Simulation summary

NaLi$_5$O$_6$ (space group Cm) by r2SCAN+D3(BJ) (remark: doubtful: it includes the strain energy of another functional's geometry) => energy relative to the composition-weighted average of LiO and NaO in their C2/m forms 16.00 meV/atom
Na$_2$LiO$_3$ (space group Cm) by DFT-PBEsol (remark: doubtful: the cell and its end members may not have kept one structure) => energy relative to the composition-weighted average of LiO and NaO in their C2/m forms 30.27 meV/atom
Na$_5$LiO$_6$ (space group Cm) by MACE-MPA-0 (machine-learned potential) (remark: doubtful: the cell and its end members may not have kept one structure) => energy relative to the composition-weighted average of LiO and NaO in their C2/m forms 8.412 meV/atom